DFT results

## rhombohedral Sc3InO6 (scandium indium oxide) [R3, rhombohedral]
GGA-PBEsol results
remark: doubtful: it includes the strain energy of another functional's geometry
ΔH_f: -3.1 eV per atom

## ZrSiO4 [Pmc21]
GGA-PBEsol results
ΔH_f: -3.0 eV per atom
measured: ZrSiO4 (phase not stated): formation enthalpy -2033.4 kJ/mol (298 K)

## trigonal NbTa2C3 (niobium tantalum carbide) [P-3m1, trigonal]
rSCAN results
remark: doubtful: it includes the strain energy of another functional's geometry
ΔH_f: -0.8 eV per atom

## monoclinic In2GaAlO6 (indium gallium aluminum oxide) [Cm, monoclinic]
MACE-MPA-0+D3(BJ) (machine-learned potential) results
ΔH_f: -2.1 eV per atom

## Ta2NbMoP4 [Pmm2]
r²SCAN results
ΔH_f: -0.9 eV per atom

## monoclinic TaCe2PO8 [Cm, monoclinic]
SevenNet-l3i5 (machine-learned potential) results
ΔH_f: -2.8 eV per atom

## TaSi3Ge4 [P-43m]
revTPSS results
ΔH_f: 0.5 eV per atom

## CSi3O8 [P3m1]
r²SCAN results
remark: doubtful: it includes the strain energy of another functional's geometry
ΔH_f: -2.4 eV per atom

## tetragonal Ba2ZrHfO6 (barium zirconium hafnium oxide) [P4/mmm, tetragonal]
MACE-MPA-0+D3(BJ) (machine-learned potential) results
ΔH_f: -3.5 eV per atom

## Pd3Ni3GeSi2 [P-6]
SevenNet-l3i5 (machine-learned potential) results
ΔH_f: -0.6 eV per atom

## In7N4P3 [R3m]
GGA-PBEsol results
ΔH_f: 0.1 eV per atom

## orthorhombic TiNbO4 (titanium niobium oxide) [Cmmm, orthorhombic]
GGA-PBE results
remark: doubtful: it includes the strain energy of another functional's geometry
ΔH_f: -2.8 eV per atom

## tetragonal Zr2N (zirconium nitride) [P42/mnm, tetragonal]
GGA-PBE results
ΔH_f: -1.3 eV per atom

## V6PtPd [P4/mmm]
PET-OMat-S (machine-learned potential) results
ΔH_f: -0.2 eV per atom

## monoclinic PtGeNi2Si4 [P2/m, monoclinic]
SevenNet-l3i5 (machine-learned potential) results
ΔH_f: -0.3 eV per atom

## monoclinic Ge4WPbO8 [P2/m, monoclinic]
LAK results
remark: doubtful: it includes the strain energy of another functional's geometry
ΔH_f: -1.4 eV per atom

## trigonal ScGaNAs [P3m1, trigonal]
r²SCAN results
remark: doubtful: it includes the strain energy of another functional's geometry
ΔH_f: -1.0 eV per atom

## CdSnHg2Te4 [Pmmm]
r²SCAN results
ΔH_f: -0.2 eV per atom

## WSnS4 [P-6m2]
rev-vdW-DF2 results
ΔH_f: -0.5 eV per atom

## tetragonal Ba3TaZr2O9 (barium tantalum zirconium oxide) [P4/mmm, tetragonal]
LAK results
remark: doubtful: it includes the strain energy of another functional's geometry
ΔH_f: -3.5 eV per atom

## trigonal TiNb2N3 (titanium niobium nitride) [P-3m1, trigonal]
PET-OMAD-S (machine-learned potential) results
ΔH_f: -1.4 eV per atom

## tetragonal MgCdZn2O4 (magnesium cadmium zinc oxide) [I4/mmm, tetragonal]
DFT-LDA results
ΔH_f: -1.8 eV per atom

## gamma-CuTi-type AgZr
DFT-LDA results
ΔH_f: -0.2 eV per atom

## Pb3HfTi2O9 [Cmmm]
SevenNet-l3i5 (machine-learned potential) results
ΔH_f: -2.4 eV per atom

## Li2IrZn [F-43m]
PET-OMAD-S (machine-learned potential) results
ΔH_f: -0.2 eV per atom

## monoclinic HfTa2W2Cr intermetallic [C2/m, monoclinic]
PET-OMat-S (machine-learned potential) results
ΔH_f: 0.1 eV per atom

## TiO2 [P42/nmc]
GGA-PBE results
remark: doubtful: it includes the strain energy of another functional's geometry
ΔH_f: -2.9 eV per atom
measured: TiO2 (rutile, P42/mnm): formation enthalpy -218 kcal/mol (298 K)

## TaAlAs [C2]
GGA-PBE results
remark: doubtful: it includes the strain energy of another functional's geometry
ΔH_f: -0.2 eV per atom

## tetragonal ZrHfGe2O8 [I-4m2, tetragonal]
SevenNet-0+D3(BJ) (machine-learned potential) results
ΔH_f: -2.6 eV per atom

## orthorhombic ZnCd2S2Se [Imm2, orthorhombic]
GGA-PBE results
ΔH_f: -0.7 eV per atom

## orthorhombic Li4EuPt intermetallic [Pmma, orthorhombic]
PBE+U results
ΔH_f: -0.3 eV per atom

## hexagonal Mn3Sc3Ge2Si [P-62m, hexagonal]
GGA-PBE results
ΔH_f: -0.6 eV per atom